transition-state theory on rev-vdW-DF2//r²SCAN+rVV10 run on otherwise clean GaP(001)-(2×4) with mixed dimers, reaction AsH2C(CH3)3(g) + CH3* → AsHC(CH3)3* + CH4(g) (exchange with a surface group; the molecule's H atom bonds to the surface group's C atom, and the rest of the molecule stays on the surface) at a surface Ga atom, a neighbouring P bears H, 2.36 nm² cell (remark: not checked against measurements; the barrier may be largely the molecule's release from another site) finished: log10(kf/s⁻¹) at 400 °C starting from the adsorbed pre-reaction complex = -0.5, log10(kf/s⁻¹) at 550 °C starting from the adsorbed pre-reaction complex = 1.8, log10(kf/s⁻¹) at 700 °C starting from the adsorbed pre-reaction complex = 3.4
transition-state theory on rev-vdW-DF2//r²SCAN+rVV10 run on α-cristobalite SiO₂(101) with single silanols (one OH per surface Si) at 4.9 per nm², reaction O-WCl4* + ZnEt2 → O-WEtCl3* + ZnEtCl (ligand swap with a co-reactant; following O-H* + WCl5 → O-WCl4* + HCl; the grafted W is bonded to one O and one OH of the surface), 1.63 nm² cell (remark: not checked against measurements) finished: lg(k/s⁻¹), adsorbed state → TS, at 100 °C = 10.2, lg(k/s⁻¹), adsorbed state → TS, at 200 °C = 10.8, lg(k/s⁻¹), adsorbed state → TS, at 300 °C = 11.2, lg(k/s⁻¹), adsorbed state → TS, at 400 °C = 11.5
transition-state theory on r²SCAN+rVV10 run on Si(100)-(2×1)-H with singly H-terminated dimer atoms, reaction Si-H* + Cu(hfac)2 → Si-Cu(hfac)* + Hhfac (ligand exchange on a hydrogen-ended surface), 1.18 nm² cell (remark: not checked against measurements; crowded by its periodic images; the products lie above the transition state) finished: lg(k/s⁻¹), adsorbed state → TS, at 100 °C = -2.1, lg(k/s⁻¹), adsorbed state → TS, at 200 °C = 1.2, lg(k/s⁻¹), adsorbed state → TS, at 300 °C = 3.3, lg(k/s⁻¹), adsorbed state → TS, at 400 °C = 4.7
transition-state theory on r²SCAN+rVV10 run on otherwise H-passivated Si(110) surface, reaction PH2* + H* → PH* + H2(g) (elimination from an adsorbed fragment; the group's H leaves with the other site's H) at two bonded surface atoms (Ge-PH2 and Ge-H), 1.25 nm² cell (remark: not checked against measurements) finished: decimal log of the per-second rate constant for surmounting the reaction barrier at 400 °C = -1.1, decimal log of the per-second rate constant for surmounting the reaction barrier at 600 °C = 2.5, decimal log of the per-second rate constant for surmounting the reaction barrier at 800 °C = 4.7, decimal log of the per-second rate constant for surmounting the reaction barrier at 1000 °C = 6.2
transition-state theory on RPBE//r²SCAN+rVV10 run on fluorinated wz-ZnO(101̄0), 11.9 F nm⁻², ligand transfer F* + HfCl4 → Cl* + HfFCl3, which hands Cl to a top Zn atom (originally bonded to 4 F and 1 O), 1.34 nm² cell (remark: r2SCAN+rVV10 missed its lab check on barriers; a higher saddle may lie on the way; the products lie above the transition state; the saddle may be that of another motion; the surface is metastable, as it has a lower form) finished: log10 of the rate coefficient in s⁻¹ for crossing the activation barrier from the adsorbed state, 150 °C = 8.3, log10 of the rate coefficient in s⁻¹ for crossing the activation barrier from the adsorbed state, 250 °C = 9.2, log10 of the rate coefficient in s⁻¹ for crossing the activation barrier from the adsorbed state, 350 °C = 9.8
transition-state theory on RPBE//r²SCAN+rVV10 run on otherwise clean Ge(001)-(2×1) surface, reaction CH3* → CH2* + H* (decomposition of an adsorbed fragment; the group's H moves to a surface Ge atom that is three or more bonds from its site) at the two atoms of one dimer (Ge-CH3 and Ge-H), 2.56 nm² cell (remark: r2SCAN+rVV10 missed its lab check on barriers; a lower path may exist; may be too high, as neighbouring dimers tilt alike at a saddle) finished: log10 of k in 1/s for the activated step at a temperature of 300 °C = -11.1, log10 of k in 1/s for the activated step at a temperature of 400 °C = -7.5, log10 of k in 1/s for the activated step at a temperature of 500 °C = -4.8
transition-state theory on rev-vdW-DF2//r²SCAN+rVV10 run on β-Si3N4(0001) with 6.0 NH2 and 6.0 NH per nm², reaction N-H* + Sb(OEt)3 → N-Sb(OEt)2* + EtOH (first ligand exchange), 1.50 nm² cell (remark: r2SCAN+rVV10 missed its lab check on barriers) finished: lg(k/s⁻¹), adsorbed state → TS, at 100 °C = 2.6, lg(k/s⁻¹), adsorbed state → TS, at 200 °C = 4.7, lg(k/s⁻¹), adsorbed state → TS, at 300 °C = 6.1, lg(k/s⁻¹), adsorbed state → TS, at 400 °C = 7.0
transition-state theory on r²SCAN+rVV10 run on hydroxylated α-phase Al₂O₃(0001) at 15.3 bridging OH per nm², reaction O-H* + Ta(OEt)5 → O-Ta(OEt)4* + EtOH (first ligand exchange), 1.37 nm² cell (remark: this method missed its lab check on barriers; crowded by its periodic images; the products lie above the transition state) finished: log10(kf/s⁻¹) at 100 °C starting from the adsorbed pre-reaction complex = 6.4, log10(kf/s⁻¹) at 200 °C starting from the adsorbed pre-reaction complex = 7.7, log10(kf/s⁻¹) at 300 °C starting from the adsorbed pre-reaction complex = 8.6, log10(kf/s⁻¹) at 400 °C starting from the adsorbed pre-reaction complex = 9.2